1. Ru(0001) with one hcp-bound O atom per four top-layer Ru atoms (2×2 periodicity), surface Ru atom (bonded to O and 9 Ru, and to Cl of the adsorbate; 1.1 Å below the adsorbate-free surface's top heavy atom; one of 2 alike) beside intact adsorbed WCl5, 0.99 nm⁻² coverage: RPBE ΔSCF on r²SCAN+rVV10 geometries (remark: its lab check passed, but had no case like this) Ru 3d5/2 binding energy (referenced to the Fermi level, calibrated to one measured line) 280.13 eV, binding energy offset of the ruthenium 3d5/2 photoemission peak from the substrate's own peak 0.14 eV
2. hydroxylated monoclinic HfO2(-111), with 2.3 terminal OH and 2.3 bridging OH per nm², Ru atom (in C8H10O2Ru; bonded to 6 C, and to O of the surface) of the adsorbed product of the step Ru(dmbd)(CO)3 → Ru(dmbd)(CO)2* + CO (dmbd = 2,3-dimethylbutadiene), coverage 0.76 per nm²: PBEsol ΔSCF on r²SCAN+rVV10 geometries (remark: its lab check passed, but had no case like this; its calibration, in a metal, may not carry over; the product may have lower forms; less sure for a transition metal in a compound) Ru 3d5/2 BE (vs. E_vac of the adsorbate-free surface, one-point calibration to experiment) 286.09 eV
3. pristine RuAl (110) facet, surface Ru atom (bonded to 6 Al and 4 Ru, and to Ru of the adsorbate; 0.1 Å above the adsorbate-free surface's top heavy atom; Ru-Al 2.53 to 2.63 Å, Ru-Ru 2.98 to 3.10 Å, Ru-adsorbate Ru 3.02 Å) beside intact adsorbed (benzene)(1,3-cyclohexadiene)ruthenium, 1.00 nm⁻² coverage: RPBE ΔSCF on r²SCAN+rVV10 geometries (remark: its lab check passed, but had no case like this; partly dissociated, with a bond stretched by over 18%; its calibration, in a metal, may not carry over; at best metastable, as a reacted form is lower) Ru 3d5/2 binding energy (referenced to the Fermi level, calibrated to one measured line) 278.68 eV
4. Si0.5Ge0.5(100)-(2×1), with one Cl on each dimer atom, Ru atom (in O3Ru; bonded to 3 O, and to Ge of the surface) of reacted RuO4 (split into O2Ru (on Ge and Si), O (on Ge and Si) and O (on Si)), coverage 0.82 per nm²: HSE06 ΔSCF on r²SCAN+rVV10 geometries (remark: its lab check passed, but had no case like this; one random arrangement of the alloy; its calibration, in a metal, may not carry over; other products may be lower; less sure, as electrons probably drifted into a level that the hole pulls down; less sure for a transition metal in a compound) Ru 3d5/2 BE (vs. E_vac of the adsorbate-free surface, one-point calibration to experiment) 287.63 eV